Calculated properties

Crystal; Case; Functional; Average net atomic charge (Bader) per O atom bonded to it before the recoil is applied [e]
fluorinated m-HfO₂(-111) (18.3 F/nm²); recoil ejection of HfF5 from the surface, kick along the outward normal to the entire HfF₅ group with the ligands it shares with neighbours, 3 Hf–O and 7 F–Hf surface bonds, Hf 1.78 Å beneath the top atom, cell area 1.31 nm², 0 K; r2SCAN; -1.28